Simulation summary

[Eliashberg theory (on r2SCAN's linear response, with PBEsol's spin-orbit correction)] Nb₂Pb₂Te (niobium lead telluride) [P4/nmm, no. 129], spin-orbit: if heavy: superconducting critical temperature T_c (isotropic Migdal–Eliashberg, r2SCAN, with any spin–orbit coupling correction) = 4.3 K, anisotropic Eliashberg T_c (r2SCAN, with any spin-orbit correction) = 4.9 K, EPC constant λ = 0.90, α²F-weighted log-average phonon energy from r2SCAN, including any correction for SOC = 8.3 meV, γ (r2SCAN, with SOC correction if any) = 11.45 mJ/(mol K²), clean-limit London penetration depth (r2SCAN, with any spin-orbit correction) = 87 nm
[r2SCAN meta-GGA] intermetallic Ru₃OsGa₄Al₄ [C2, no. 5]: enthalpy of formation = -0.58 eV/atom
[Boltzmann equation in PET-MAD, on a structure that the potential relaxed and DFT didn't] Ge3SiO8 [Cmmm], temperature: 300: orientationally averaged κ_ph at T = 300 K from the BTE with MLIP force constants = 39.02 W/(m K), largest principal value of the lattice thermal conductivity tensor at 300 K (machine learning interatomic potential, phonon BTE) = 48.80 W/(m K), Boltzmann-transport lattice thermal conductivity κ_l along the poorest-conducting direction at 300 K from a machine-learned force field = 33.04 W/(m K), κ_L,max/κ_L,min at 300 K (MLIP, BTE) = 1.48, orientation-averaged phonon thermal conductivity at 300 K excluding phonon-isotope scattering (BTE with MLIP force constants) = 40.97 W/(m K), average phonon linewidth-to-frequency ratio at 300 K from the Boltzmann transport equation with a machine-learned interatomic potential = 0.78 %
[r2SCAN+U] nickel metavanadate (NiV₂O₆) [R3, no. 146]: net magnetization = 0.00 μ_B/atom
[PBEsol, with the gap widened to HSE06's] zincblende boron antimonide, carriers: both: high-frequency dielectric constant with the band gap corrected to the HSE06 value = 10.2, static dielectric constant with the band gap corrected to the HSE06 value = 10.8
[DD-RSH-CAM] 2H-silicon carbide [P6₃mc, no. 186]: offset of the lowest direct gap above the band gap calculated with DD-RSH-CAM = 1.85 eV
[r2SCAN meta-GGA] La8Pt3Te5 [R-3m]: imaginary part of the interband dielectric function averaged over 800–2500 nm = 13.9, ⟨σ_abs⟩/V over the 700–1350 nm band for a small sphere in H₂O = 13.1 μm² per μm³, ⟨σ_abs⟩/V over the 400–700 nm band for a small sphere in H₂O = 8.6 μm² per μm³
[r2SCAN meta-GGA] intermetallic TaPdPt₂ (101) [Pmmn, no. 59]: E_surf = 2.36 J/m²
[r2SCAN meta-GGA] Ga₁₁Ti₂V₁₁O₄₈ (gallium titanium vanadium oxide) [P1, no. 1]: volume per atom = 9.8 Å³/atom
[r2SCAN meta-GGA] In₃GaO₆ (indium gallium oxide) [R3, no. 146], temperature: 300, carriers: electrons, doping: 19: electron drift mobility along the second-best axis at T = 300 K from AMSET = 395 cm² V⁻¹ s⁻¹, relative contribution of polar optical phonons to electron scattering in the pure crystal at 300 K = 93 %, Fröhlich scattering rate for electrons in the pristine material at 300 K = 20.1 per ps, μ_n from AMSET at 300 K and 10¹⁹ electrons/cm³ = 243 cm² V⁻¹ s⁻¹, n-type electrical conductivity from AMSET at a carrier density of 10¹⁹ cm⁻³ and T = 300 K = 389 S/cm, AMSET power factor at 300 K and optimal electron doping along the most favourable axis = 3.7 μW/(cm K²)
[r2SCAN+rVV10] NaC₄ (sodium carbide) [Pmma, no. 51]: volume per atom = 10.4 Å³/atom
[r2SCAN meta-GGA] Mo₃O₇F₂ [C2, no. 5]: B_0 = 185 GPa
[r2SCAN meta-GGA] CaCu4As2 [R-3m]: volume per atom = 15.8 Å³/atom
[phonons at Γ and the response to a field (r2SCAN)] BiInTe (bismuth indium telluride) [Pnma, no. 62], temperature: 600, bands: hse06, carriers: electrons, doping: 19: DC dielectric constant specified in the AMSET settings = 16.5, effective polar optical phonon energy = 17 meV
[r2SCAN meta-GGA] Hf2PbB [P63/mmc]: mass density = 12.45 g/cm^3, decomposition energy (negative if stable) = -32 meV atom⁻¹, cohesive energy = 6.03 eV/atom, electronic density of states at the Fermi level N(E_F) = 0.25 per eV per atom
[r2SCAN meta-GGA] titanium dioxide (TiO₂) [C2/m, no. 12]: B_0 = 133 GPa; vs experimental value: TiO2 (rutile, P42/mnm): bulk modulus 215 GPa
[derived from displacements and Berry phases for the dielectric response (r2SCAN+U)] V₃MoO₆ (vanadium molybdenum oxide) [R3, no. 146]: mean polar phonon frequency = 366 1/cm
[HSE06+D3] chalcopyrite cadmium tin arsenide: net magnetization = 0.00 μ_B/atom
[r2SCAN meta-GGA] CrTi₃O₃N₃ [R3, no. 146]: mass density = 4.65 g/cm^3, cohesive energy = 6.22 eV/atom
[r2SCAN meta-GGA] BaLa₄Ti₄O₁₅ (barium lanthanum titanium oxide) [P-3, no. 147]: volume per atom = 12.7 Å³/atom
[strained cells' levels (r2SCAN, without spin-orbit coupling)] tin(II) telluride (SnTe) [R3m, no. 160], temperature: 300, bands: hse06, carriers: holes, doping: 19: DP constant for holes = 4.5 eV
[r2SCAN+U] vanadium monoxide (VO) [Pmmn, no. 59], (111) face: E_surf = 1.93 J/m²
[anisotropic Eliashberg theory in PBEsol] VB₃ (vanadium boride) [R-3m, no. 166]: T_c obtained by solving the anisotropic Eliashberg equations = 0.1 K
[r2SCAN meta-GGA] Sr₂LaCu₃O₆ (strontium lanthanum copper oxide) [Cmcm, no. 63]: volume per atom = 14.4 Å³/atom
[r2SCAN meta-GGA] AlTi₃V₂N₃ (aluminum titanium vanadium nitride) [P4/mmm, no. 123], (110) face: workfunction = 3.40 eV
[HSE06 hybrid DFT] Bi₄O₄TeS [P2/m, no. 10] (remark: with spin-orbit coupling): decomposition energy (negative if stable) = 110 meV atom⁻¹
[r2SCAN meta-GGA] ScPtAl [Pnma], (100) surface: E_surf = 1.60 J/m²
[r2SCAN meta-GGA] K₄LiAlO₄ (potassium lithium aluminum oxide) [Pbca, no. 61]: B_0 = 34 GPa
[HSE06 hybrid DFT] SrAl₂O(BO₃)₂ [R32, no. 155]: theoretical minimum direct band gap = 6.42 eV
[r2SCAN meta-GGA] CaAg₂Si₂ (calcium silver silicide) [P4/nmm, no. 129]: volume per atom = 19.3 Å³/atom
[Eliashberg theory (on r2SCAN's linear response, with PBEsol's spin-orbit correction)] intermetallic PdPb [Pnma, no. 62], spin-orbit: if heavy: superconducting critical temperature T_c (isotropic Migdal–Eliashberg, r2SCAN, with any spin–orbit coupling correction) = 0.4 K, anisotropic Eliashberg T_c (r2SCAN, with any spin-orbit correction) = 0.4 K, EPC constant λ (r2SCAN, SOC-corrected where applicable) = 0.48, α²F-weighted log-average phonon energy from r2SCAN, including any correction for SOC = 6.7 meV, γ (r2SCAN, with SOC correction if any) = 2.48 mJ/(mol K²), clean-limit London penetration depth (r2SCAN, with any spin-orbit correction) = 54 nm
[r2SCAN+rVV10] PbSn2S5 [Cmcm]: volume per atom = 23.0 Å³/atom